Calculated properties

formula & system & theory & remark & total electron-impact ionization cross section at 50 eV [Å²] & total electron-impact ionization cross section at 70 eV [Å²] & total electron-impact ionization cross section at 100 eV [Å²] & total electron-impact ionization cross section at 200 eV [Å²] & total electron-impact ionization cross section at 500 eV [Å²] & total electron-impact ionization cross section at 1000 eV [Å²] \\
\hline
gaseous Cu(nacnac)(PH3) & name: (N,N'-dimethyl-2,4-pentanediiminato)(phosphine)copper & binary-encounter-Bethe (BEB) theory on G0W0 levels//ωB97X-D3(BJ) & not checked against measurements & 31.2 & 33.2 & 32.7 & 26.9 & 16.5 & 10.2 \\
gaseous LaF & name: lanthanum monofluoride & binary-encounter-Bethe (BEB) theory on G0W0 levels//ωB97X-D3(BJ) & not checked against measurements; spin-contaminated & 8.76 & 8.55 & 7.90 & 6.00 & 3.47 & 2.10 \\
gaseous AlMe(iBu) & name: isobutyl(methyl)aluminium & binary-encounter-Bethe (BEB) theory on G0W0 levels//ωB97X-D3(BJ) & not checked against measurements & 18.6 & 19.2 & 18.2 & 13.9 & 7.93 & 4.75 \\
gaseous SiMe2(SiMe3) & name: dimethyl(trimethylsilyl)silicon & binary-encounter-Bethe (BEB) theory on G0W0 levels//ωB97X-D3(BJ) & not checked against measurements & 23.5 & 24.1 & 22.8 & 17.3 & 9.82 & 5.87 \\
gaseous Ti(NMe2)4 & name: tetrakis(dimethylamido)titanium (TDMAT) & binary-encounter-Bethe (BEB) theory on G0W0 levels//ωB97X-D3(BJ) & not checked against measurements & 38.3 & 40.3 & 39.1 & 30.9 & 18.1 & 11.0 \\
gaseous Ir(MeCp)(C2H4) & name: (ethylene)(methylcyclopentadienyl)iridium & binary-encounter-Bethe (BEB) theory on G0W0 levels//ωB97X-D3(BJ) & not checked against measurements & 28.7 & 29.7 & 28.5 & 22.3 & 12.9 & 7.81 \\
gaseous Rh(MeCp) & name: (methylcyclopentadienyl)rhodium & binary-encounter-Bethe (BEB) theory on G0W0 levels//ωB97X-D3(BJ) & not checked against measurements & 23.2 & 24.1 & 23.2 & 18.3 & 10.7 & 6.51 \\
gaseous CoCp(CO)(NCMe) & name: (acetonitrile)(carbonyl)(cyclopentadienyl)cobalt & binary-encounter-Bethe (BEB) theory on G0W0 levels//ωB97X-D3(BJ) & not checked against measurements; a ground state's spin is unsure & 25.1 & 27.0 & 27.0 & 22.6 & 14.0 & 8.70 \\
gaseous TaH4 & name: tantalum tetrahydride & binary-encounter-Bethe (BEB) theory on G0W0 levels//ωB97X-D3(BJ) & not checked against measurements & 7.63 & 7.64 & 7.14 & 5.39 & 3.06 & 1.83 \\
gaseous Al(acac)2 & name: bis(acetylacetonato)aluminium & binary-encounter-Bethe (BEB) theory on G0W0 levels//ωB97X-D3(BJ) & not checked against measurements & 32.6 & 34.9 & 34.3 & 27.6 & 16.4 & 10.0 \\
gaseous Li(MeCp) & name: (methylcyclopentadienyl)lithium & binary-encounter-Bethe (BEB) theory on G0W0 levels//ωB97X-D3(BJ) & not checked against measurements & 17.3 & 17.8 & 16.9 & 13.1 & 7.53 & 4.53 \\
gaseous Mo(PhEt)(CO)2 & name: dicarbonyl(ethylbenzene)molybdenum & binary-encounter-Bethe (BEB) theory on G0W0 levels//ωB97X-D3(BJ) & not checked against measurements & 31.8 & 33.5 & 32.6 & 25.9 & 15.3 & 9.29 \\
gaseous HfCpBr2 & name: dibromo(cyclopentadienyl)hafnium & binary-encounter-Bethe (BEB) theory on G0W0 levels//ωB97X-D3(BJ) & not checked against measurements & 24.6 & 25.1 & 23.8 & 18.2 & 10.4 & 6.23 \\
gaseous W(CO)4(py) & name: tetracarbonyl(pyridine)tungsten & binary-encounter-Bethe (BEB) theory on G0W0 levels//ωB97X-D3(BJ) & not checked against measurements & 30.1 & 32.3 & 31.9 & 26.0 & 15.6 & 9.55 \\
gaseous LuBr2 & name: lutetium dibromide & binary-encounter-Bethe (BEB) theory on G0W0 levels//ωB97X-D3(BJ) & not checked against measurements & 13.1 & 13.3 & 12.6 & 9.86 & 6.04 & 3.88 \\
gaseous Cu(nacnac)(NH3) & name: ammine(N,N'-dimethyl-2,4-pentanediiminato)copper & binary-encounter-Bethe (BEB) theory on G0W0 levels//ωB97X-D3(BJ) & not checked against measurements & 31.8 & 33.8 & 33.3 & 27.5 & 17.0 & 10.6 \\
gaseous Sc(allyl)3 & name: tris(allyl)scandium & binary-encounter-Bethe (BEB) theory on Hartree-Fock orbitals with an ωB97M-V threshold & not checked against measurements & 24.8 & 26.0 & 25.1 & 19.8 & 11.5 & 6.96 \\
gaseous BMe(NH2) & name: amido(methyl)boron & binary-encounter-Bethe (BEB) theory on G0W0 levels//ωB97X-D3(BJ) & not checked against measurements & 7.84 & 8.19 & 7.89 & 6.17 & 3.59 & 2.16 \\
gaseous InMe2(iPr-amd) & name: (N,N'-diisopropylacetamidinato)dimethylindium & binary-encounter-Bethe (BEB) theory on Hartree-Fock orbitals with an ωB97M-V threshold & not checked against measurements & 31.8 & 34.0 & 33.4 & 26.8 & 15.9 & 9.72 \\
gaseous Te(tBu)2 & name: bis(tert-butyl)tellurium & binary-encounter-Bethe (BEB) theory on G0W0 levels//ωB97X-D3(BJ) & not checked against measurements & 29.1 & 29.9 & 28.5 & 21.8 & 12.5 & 7.46 \\
gaseous TiCl(OEt) & name: chloro(ethoxo)titanium & binary-encounter-Bethe (BEB) theory on G0W0 levels//ωB97X-D3(BJ) & not checked against measurements & 14.4 & 15.2 & 14.9 & 11.9 & 7.09 & 4.32 \\
gaseous TaCl3(OEt) & name: trichloro(ethoxo)tantalum & binary-encounter-Bethe (BEB) theory on G0W0 levels//ωB97X-D3(BJ) & not checked against measurements & 21.2 & 22.3 & 21.6 & 17.0 & 9.91 & 5.99 \\
gaseous MgH(NiPr2) & name: (diisopropylamido)hydridomagnesium & binary-encounter-Bethe (BEB) theory on Hartree-Fock orbitals with an ωB97M-V threshold & not checked against measurements & 20.4 & 21.4 & 20.7 & 16.2 & 9.38 & 5.66 \\
gaseous Ni(CO)(PF3) & name: carbonyl(trifluorophosphine)nickel & binary-encounter-Bethe (BEB) theory on G0W0 levels//ωB97X-D3(BJ) & not checked against measurements & 11.4 & 13.0 & 13.8 & 12.7 & 8.57 & 5.54 \\